First-principles data

rev-vdW-DF2//r2SCAN+rVV10 gives the etch step CH3F(g) → CH3 (on 1 Au) + F (on 2 Au) (CH3F breaking its C-F bond) on pristine Au(111) surface (surface unit cell of 1.16 nm²) (remark: not checked against measurements) an adsorption energy E_ads prior to reaction, with negative values for exothermic adsorption of -0.16 eV and a reaction energy relative to the separated reactants of 0.75 eV.

HSE06-D3(BJ)//r2SCAN+rVV10 predicts that the ligand transfer F* + Zn(C2H5)2 → C2H5* + ZnF(C2H5), which hands C2H5 to a top Al atom (originally bonded to 2 O and 2 F) on amorphous Al2O3 with 7.2 F per nm² (1.11 nm² cell) (remark: not checked against measurements; one patch of a glass that a learned potential made; the surface is metastable, as it has a lower form) has an adsorption energy E_ads prior to reaction, with negative values for exothermic adsorption of -0.84 eV, a reaction energy ΔE = E(separated products) − E(separated reactants) of 0.57 eV, a reaction energy from the separated reactants to the adsorbed products, before desorption of -0.61 eV and an energy of the desorbed gaseous product relative to its adsorbed state of 1.18 eV.

HSE06-D3(BJ)//r2SCAN+rVV10 predicts that the reaction O-Ni(iPr-amd)* + H2S → O-Ni(SH)* + HiPr-amd (co-reactant's ligand exchange; following O-H* + Ni(iPr-amd)2 → O-Ni(iPr-amd)* + HiPr-amd; the grafted Ni is bonded to one O and one OH of the surface; iPr-amd = N,N'-diisopropylacetamidinato) on SiO₂(101) surface (α-cristobalite) bearing 4.9 OH/nm² as single silanols (surface cell area 1.63 nm²) (remark: not checked against measurements; the reference surface isn't in its lowest form; the reference surface relaxed to a lower form) has an E_ads of the unreacted molecule (negative = bound) of -0.54 eV, a net reaction energy including product desorption, from separated reactants to separated products of 0.15 eV, a reaction energy from separated reactants to adsorbed products, before desorption of -0.81 eV and an energy needed to release the adsorbed product into the gas phase of 0.96 eV.

HSE06-D3(BJ)//r2SCAN+rVV10 gives the reaction Ga(CH3)3(g) → Ga(CH3)2* + CH3* (dissociative adsorption; Ga(CH3)2 goes to the N atom and CH3 to the Ga atom) at two bonded surface atoms (bare Ga and bare N) on clean GaN(101̄0) (ε∥ = −1.5%) (surface cell area 1.28 nm²) (remark: not checked against measurements) an E_ads of the unreacted molecule (negative = bound) of -1.88 eV and a reaction energy from separated reactants to product of -2.77 eV.

RPBE//r2SCAN+rVV10 gives the reaction GeH3SiH3(g) + H* → SiH3* + GeH4(g) (exchange with a surface group; the two bonds swap partners) at a surface Ge atom on H-covered Ge(110) (1.36 nm² cell) (remark: not checked against measurements) an E_ads of the unreacted molecule (negative = bound) of 0.15 eV, a net reaction energy including product desorption, from separated reactants to separated products of 0.06 eV, a reaction energy from separated reactants to adsorbed products, before desorption of 0.15 eV and an energy needed to release the adsorbed product into the gas phase of -0.09 eV.

HSE06-D3(BJ)//r2SCAN+rVV10 with a ωB97M-V cluster correction predicts that the etch step (*Si)(*SiH)2SiH + NF2(g) → (*Si)(*SiH)2Si• + NHF2(g) (NF2• taking H) on H-Si(110) surface with each top Si atom singly terminated (1.25 nm² supercell) (remark: not checked against measurements) has an adsorption energy ΔE_ads of the unreacted species (more negative = more strongly bound) of -0.11 eV, a reaction energy ΔEr (free reactants → free products) of 0.14 eV, a reaction energy from separated reactants to adsorbed products of -0.03 eV and an energy required to desorb the volatile reaction product of 0.18 eV.

ωB97M-V//r2SCAN+rVV10 predicts that the reaction H(g) + SiH3* → SiH2* + H2(g) (abstraction by a radical) at a surface C atom on otherwise H-covered diamond(001)-2×1 (a neighbouring C bears H, 1.01 nm² cell) (remark: not checked against measurements) has an E_ads of the unreacted molecule (negative = bound) of 0.06 eV, a net reaction energy including product desorption, from separated reactants to separated products of -0.51 eV, a reaction energy from separated reactants to adsorbed products, before desorption of -0.57 eV and an energy needed to release the adsorbed product into the gas phase of 0.06 eV.

r2SCAN+rVV10 predicts that the etch step (*C)3Si• + PF5(g) → (*C)3SiF + PF4(g) (the dangling bond taking F from PF5) on (0001) face of 4H-SiC with one hydrogen atom bonded to every surface silicon atom (0.98 nm² supercell) (remark: not checked against measurements; on the hexagonally stacked one of this polytype's two terraces) has an adsorption energy ΔE_ads of the unreacted species (more negative = more strongly bound) of -0.22 eV, a reaction energy ΔEr (free reactants → free products) of -1.06 eV, a reaction energy from separated reactants to adsorbed products of -1.31 eV and an energy required to desorb the volatile reaction product of 0.25 eV.

RPBE//r2SCAN+rVV10 predicts that the reaction SiH4(g) → SiH3* + H* (dissociative adsorption) at the two atoms of one dimer (bare Ge and bare Ge) on clean Si(001)-2×1, with its top two layers of Ge (2.36 nm² cell) (remark: not checked against measurements) has an E_ads of the unreacted molecule (negative = bound) of 0.18 eV.

rev-vdW-DF2//r2SCAN+rVV10 gives the ligand transfer F* + AlCl(CH3)2 → CH3* + AlFCl(CH3), which hands CH3 to a top Sc atom (originally bonded to 5 F; already with 2 CH3 in place of as many F) on 5-fold site on the ScF₃(100) surface (surface unit cell of 1.62 nm²) (remark: not checked against measurements) an adsorption energy E_ads prior to reaction, with negative values for exothermic adsorption of -2.04 eV.

ωB97M-V//r2SCAN+rVV10 gives the reaction O-AlEt2* + H2O → O-AlEt(OH)* + C2H6 (co-reactant's ligand exchange; following O-H* + AlEt3 → O-AlEt2* + C2H6; the grafted Al is bonded to one O and one OH of the surface) on amorphous Ta₂O₅ with an areal OH density of 4.7 groups/nm² (surface cell area 1.27 nm²) (remark: not checked against measurements; one patch of a glass that a learned potential made) an E_ads of the unreacted molecule (negative = bound) of -0.90 eV, a net reaction energy including product desorption, from separated reactants to separated products of -1.42 eV, a reaction energy from separated reactants to adsorbed products, before desorption of -1.83 eV and an energy needed to release the adsorbed product into the gas phase of 0.41 eV.

ωB97M-V//r2SCAN+rVV10 predicts that the reaction O-H* + ZrCl4 → O-ZrCl3* + HCl (first ligand exchange) on hydroxylated wurtzite ZnO(0001) with 5.6 bridging OH/nm² (surface cell area 1.08 nm²) (remark: not checked against measurements; a more strongly bound state lies off this path; the polar slab has an unscreened field) has an E_ads of the unreacted molecule (negative = bound) of -3.70 eV.

r2SCAN+rVV10 predicts that the reaction AsH3(g) → AsH2* + H* (dissociative adsorption; AsH2 goes to the Ga atom and H to the P atom) at two bonded surface atoms (bare Ga and bare P) on unpassivated clean GaAs(110) surface (surface cell area 1.35 nm²) (remark: not checked against measurements) has an E_ads of the unreacted molecule (negative = bound) of -0.67 eV, a reaction energy from separated reactants to product of 0.21 eV and an energy of reaction from isolated reactants to product, at the best site identified of -1.11 eV.

r2SCAN+rVV10 gives the ligand transfer F* + BCl3 → Cl* + BFCl2, which hands Cl to a top Al atom (originally bonded to 5 F; already with 2 Cl in place of as many F) on α-AlF₃(011̄2) at the pentacoordinated surface site (surface unit cell of 1.92 nm²) (remark: not checked against measurements) an adsorption energy E_ads prior to reaction, with negative values for exothermic adsorption of -1.11 eV.

r2SCAN+rVV10 gives the ligand transfer O* + CF4 → O-CF3* + F*, which hands F to a top In atom (originally bonded to 5 O) on clean (111) surface of bixbyite In₂O₃ (surface unit cell of 1.78 nm²) (remark: not checked against measurements) an adsorption energy E_ads prior to reaction, with negative values for exothermic adsorption of -0.36 eV.

HSE06-D3(BJ)//r2SCAN+rVV10 gives the reaction GeH3SiH3(g) + H* → GeH3* + SiH4(g) (exchange with a surface group; the two bonds swap partners) at a surface Sn atom next to Ge on (2×1) phase of H-covered Ge(001) (surface cell area 2.56 nm²) (remark: not checked against measurements) an E_ads of the unreacted molecule (negative = bound) of -0.53 eV and a reaction energy ΔE, separated reactants → separated products, at the most favorable site found of -0.60 eV.

HSE06-D3(BJ)//r2SCAN+rVV10 with a ωB97M-V cluster correction gives the etch step (*N)2(*NH)SiCl + H2O(g) → (*N)2(*NH)Si(OH) + HCl(g) (H2O replacing Cl) on NH₂/NH-terminated β-Si₃N₄(0001) (6.0 NH₂/nm², 6.0 NH/nm²) (1.50 nm² supercell) (remark: not checked against measurements) an adsorption energy ΔE_ads of the unreacted species (more negative = more strongly bound) of -0.40 eV, a reaction energy ΔEr (free reactants → free products) of 0.07 eV and a reaction energy from separated reactants to adsorbed products of -0.11 eV.

RPBE//r2SCAN+rVV10 gives the reaction Ga(CH3)3(g) → Ga(CH3)2* + CH3* (dissociative adsorption; Ga(CH3)2 goes to the Bi atom and CH3 to the Ga atom) at two bonded surface atoms (bare Ga and bare Bi) on unpassivated clean GaAs(110) surface (surface cell area 1.35 nm²) (remark: not checked against measurements) an E_ads of the unreacted molecule (negative = bound) of 0.60 eV and a reaction energy from separated reactants to product of 0.01 eV.